First-principles data

We ran RPBE//r2SCAN+rVV10 on H2 adsorbed on TiN(111), with a full layer of O in the places of the next N, and H on one O in three, carrying the product of O-H* + Mo(MeCp)(CO)2(NO) → O-Mo(CO)2(NO)* + MeCpH (in-plane cell area 0.93 nm²) (remark: not checked against measurements) and found that its molecular adsorption energy (negative if bound) is 0.02 eV.